Simulation summary

[scalar-relativistic r²SCAN] an isolated pair of neutral Lu atoms, lowest electronic state found, the interaction energy over the bare nuclei's repulsion (remark: not checked against measurements): ratio of the interatomic potential to the unscreened nuclear Coulomb repulsion at 2.6 Å = -3.77e-05